Simulation summary

According to r2SCAN with a full core hole, an O atom (neighbours Zn at 1.92 Å (which has 4 O), In at 2.00 Å (4 O), In at 2.07 Å (6 O)) in glassy InGaZnO4 (no defects, quench #8, broadening = 1 eV, energy calibrated to expt. ZnO peak) (remark: not checked against measurements; a learned potential made the glass) has an O K-edge XANES peak height (absolute cross section, peak 1 of 4) of 0.83 Mb, an O K-edge absorption cross section at the 2nd of 4 peaks of 0.68 Mb, an O K-edge XAS peak height (absolute cross section, 3rd of 4 peaks) of 0.67 Mb and an O K-edge absorption cross section at the 4th of 4 peaks of 0.46 Mb.